Compound; System; Functional; Remark; Ta 4f BE shift vs. TaF5(g) (solid from EF, gas from E_vac) [eV]; ΔEB(Ta 4f) relative to the electrode-interior average without the defect [eV]
TaN(001)/a-HfO2/TaN(001) MIM structure with 4.8 added oxygen atoms per nm²; "Ta atom (bonded to 5 N at 2.17 to 2.27 Å and 1 Ta at 2.85 Å; 2.1 Å from the defect's centre; 4.5 Å into the electrode from the electrode's other outer plane) at an N vacancy (4.4 Å into the electrode from the electrode's outer plane) in a stack"; r2SCAN ΔSCF; "atoms' shifts narrowly missed their lab check; one small model of the interface; the stack has a lower, rebuilt form"; -12.17; -0.31